Computed values

Calculations on tetragonal BeAg2I4 (I-42m, tetragonal) with SCAN+rVV10 yield a calculated smallest direct gap of 2.773 eV. Calculations on the (100) face of monoclinic Ca<sub>2</sub>Zr<sub>3</sub>O<sub>8</sub> (#12) (film thickness 15.7 Å) with PBEsol yield a calculated smallest direct gap of 3.845 eV. Calculations on the (110) surface of MgCd2Te3 (Cmc21) (9.0 Å film) with PBEsol yield a calculated smallest direct gap of 1.956 eV. With HISS, we obtain for monoclinic Cd<sub>5</sub>SSe<sub>2</sub>Te<sub>2</sub> (#8) a calculated smallest direct gap of 1.652 eV and a hole mass (harmonic mean over directions) of 0.303 m_e. Calculations on the (010) surface of K2PdS2 (Cmc21) (22.9 Å film) with HISS+SOC yield a calculated smallest direct gap of 2.185 eV. Calculations on hexagonal La<sub>2</sub>O<sub>2</sub>S (#164) with HSE06@PBE yield a calculated smallest direct gap of 4.782 eV. Calculations on the (100) face of monoclinic Ga<sub>2</sub>Al<sub>3</sub>P<sub>5</sub> (#5) (film thickness 12.9 Å) with HSE03 yield a calculated smallest direct gap of 1.479 eV. Calculations on the (001) surface of LiInSi2O6 (C2/c) (7.6 Å film) with HSE12 yield a calculated smallest direct gap of 3.827 eV. With HSE06, we obtain for cubic K<sub>2</sub>NaIrH<sub>6</sub> (#225) a calculated smallest direct gap of 3.858 eV. Calculations on the (11-20) surface of Ge5SSe3Te (R3m) (7.9 Å film) with HISS yield a calculated smallest direct gap of 1.596 eV. Calculations on PtSe2Br2 (C2/m) with HSE06+D3 yield a calculated smallest direct gap of 1.528 eV. Calculations on the (100) face of orthorhombic MgPb<sub>2</sub>SSe<sub>2</sub> (#44) (film thickness 8.1 Å) with vdW-DF3-opt2 yield a calculated smallest direct gap of 1.494 eV.